Computed values

compound, symmetry, system, theory, remark, result
the aqueous reaction H2O + SiH(GeH3)3 → SiH(OH)(GeH3)2 + GeH4, -, "undissociated molecules at 1 mol/L in pure water, no explicit solvent", r²SCAN-D4/SMD//B3LYP-D4, checked against only a few measurements, free-energy change ΔG from reactants to products at 25 °C -45.8 kJ mol⁻¹
α-Al₂O₃, -, "Rh interstitial, net magnetization 2 μB (q = +1), 1 μB (q = 0)", r²SCAN, such values missed their lab check, "reorganisation energy λ for q = +1, starting at the q = 0 equilibrium geometry 2.24 eV; S_HR in charge state +1, from the geometry of charge state 0 80; ħω_eff, charge state q = +1, along the +1/0 configuration coordinate 24 meV; reorganisation energy λ for q = 0, starting at the q = +1 equilibrium geometry 1.97 eV; S_HR in charge state 0, from the geometry of charge state +1 62; ħω_eff, charge state q = 0, along the +1/0 configuration coordinate 27 meV"
Al(CH₃)₂Cl* + TaF₅* → Al(CH₃)₂ClF* + TaF₄* step on the (110) surface of Al₃Ta with Al termination, -, -, rev-vdW-DF2, this method missed its lab check; further bonds break past the saddle, energy barrier measured from the isolated adsorbed reactants 0.29 eV
monoclinic HfO₂, "P2₁/c, #14", "defect pair of a missing O atom and substitutional Zr on the Hf site, 4-coordinate O site, mean O–Hf bond length 2.20 Å, spin-only moments 1 μB (charge +1) and 0 μB (charge 0), charge +1 in a higher-lying local minimum", HSE, such values missed their lab check, "reorganisation energy λ for q = +1, starting at the q = 0 equilibrium geometry 0.97 eV; S_HR in charge state +1, from the geometry of charge state 0 29; ħω_eff, charge state q = +1, along the +1/0 configuration coordinate 27 meV; reorganisation energy λ for q = 0, starting at the q = +1 equilibrium geometry 0.97 eV; S_HR in charge state 0, from the geometry of charge state +1 28; ħω_eff, charge state q = 0, along the +1/0 configuration coordinate 28 meV"
gaseous MoF5(OH)⁺, -, "doublet, cation of: pentafluoro(hydroxo)molybdenum", ωB97X-D3(BJ), -, maximum F–Mo–O valence angle 179 degrees
RhCl(CO)₂* + AlH₃* -> AlH₃Cl* + Rh(CO)₂* on Al/Rh-terminated RhAl (110), -, -, rev-vdW-DF2, this method puts whole depositions too far uphill, "surface reaction energy ΔE, each adsorbate in its own cell -0.95 eV"
S at the Σ3 (111)[1-10] symmetric tilt grain boundary (coherent twin) in fcc Rh, -, "substituting for Rh, 3.2 solute atoms per nm²", PBEsol + Landauer transport, the same calculation in r2SCAN missed its lab check on pure metals' clean boundaries; may not be converged, change in specific resistance relative to the clean grain boundary 0.249 fΩ m²; area-normalized resistance 0.327 fΩ m²; mean reflection coefficient for electrons 41.8 %; areal Landauer conductance 1.280 ×10¹⁵ S/m²
Si + Sr system (two neutral atoms in free space), -, "lowest electronic state found, unrestricted calculation", scalar-relativistic PBE0, unlike r2SCAN's, N↑ − N↓ at 0.7 Å separation 0.00
amorphous In-Zn oxide (In:Zn = 1:1), -, "Zn atom (neighbours O at 1.91, 1.97, 2.07 and 2.08 Å; nearest metal Zn at 2.89 Å; 2.45 Å from the defect) at interstitial H (charge +1; as a hydroxyl; nearest metals Zn at 2.5 Å, Zn at 2.6 Å, Zn at 2.6 Å, Zn at 2.7 Å and Zn at 2.7 Å)", HSE06 on r²SCAN geometries, such values missed their lab check; a learned potential made the glass; the structure isn't a minimum in HSE06; includes a lasting rearrangement of the glass, ⁶⁷Zn quadrupole coupling constant (C_Q) 20.5 MHz; asymmetry parameter of the nuclear quadrupole interaction 0.48
"SiHMe3 adsorbed on bare Ge(100), with buckled dimers (p(2×2))", -, molecularly adsorbed at 0.78 per nm², ωB97M-V//r²SCAN+rVV10, the same calculation in r2SCAN+rVV10 missed its lab check, binding energy to the surface (negative if bound) -0.81 eV
"free-standing monolayer h-BN with one H-functionalized pore (six-atom ring vacancy, one H at each of the 6 rim sites) and a single HCl molecule on the sheet", -, -, transition-state theory on HSE06-D3(BJ) on r²SCAN+rVV10 geometries, "not checked against measurements; rough, by a factor of ten or more; no tunnelling", "decadic logarithm of the sheet penetration rate (s⁻¹ per opening, from free gas at 1 bar, 25 °C) -28.6; decadic logarithm of the sheet penetration rate (s⁻¹ per opening, from free gas at 1 bar, 400 °C) -9.9"
the aqueous cleavage of the Si-N bond of Si(NH2)2(OH)-NHSiH3 (a cluster model of silicon nitride) by F⁻, -, "3 further explicit waters, etchant at 1 mol/L, associative path", B3LYP-D4/C-PCM, this method missed its lab check; ωB97M-V's Si-N barriers are far below those from measured etch rates, G(top) − G(bottom) at 25 °C for the two points that set the ωB97M-V barrier 85.8 kJ mol⁻¹
CH₃F on the Ni/Si-terminated NiSi(010) surface (b < a < c setting), -, -, rev-vdW-DF2, -, "change in zero-point energy upon adsorption 0.02 eV; adsorbate net charge from Bader charge analysis -0.04 e; ΔWF on adsorption, 1.16 nm² per adsorbate -0.47 eV; highest unscaled harmonic adsorbate frequency ω_max 3045 cm^-1"
"RuCp2 adsorbed on TiN(111), with a full layer of O in the places of the next N, and H on one O in three", -, "coverage 1.08 per nm², intact", r²SCAN+rVV10, an idealized termination, "Q_Bader(adsorbate), net 0.04 e; adsorbate-induced work-function shift, Δφ -0.08 eV"
aqueous-phase scission of the germanium–silicon bond in GeH₂(SiH₃)-SiH₃ (a molecular model for SiGe) by NH₃, -, "reactants plus 3 explicit H2O, etchant conc. 1 M, direct non-adduct route", ωB97M-V/SMD//B3LYP-D4, this method missed its lab check, relative electronic energy of the pre-reactive complex (separated reactants set to zero) -23.2 kJ mol⁻¹; intermediate's electronic energy (after bond scission and attachment of a new group to the center) referenced to the reactants at infinite separation 104.1 kJ mol⁻¹; electronic energy change from the isolated reactants to transition state 2 (2 transfers of hydrogen) 131.7 kJ mol⁻¹; electronic energy of the post-reactive complex measured from the reactants at infinite separation -2.9 kJ mol⁻¹
amorphous In-Ga-Zn-O (In:Ga:Zn = 4:1:1), -, O vacancy holding one H (charge 0; with one electron trapped on metals), LAK on r²SCAN geometries, not checked against measurements; a learned potential made the glass; such forms are almost never the stable ones; most sites may ionize in a larger cell; some sites aren't minima in HSE06; some sites ionize in HSE06, "SD of the complete ESR hyperfine pattern from In, Ga and H (7-site average) 225.5 mT; total In, Ga and H hyperfine broadening of the ESR signal (1σ), lowest of 7 sites 81.6 mT; total In, Ga and H hyperfine broadening of the ESR signal (1σ), highest of 7 sites 502.7 mT; 1σ variation in the total rms hyperfine broadening of the ESR spectrum by In, Ga and H nuclei over 7 sites 156.4 mT"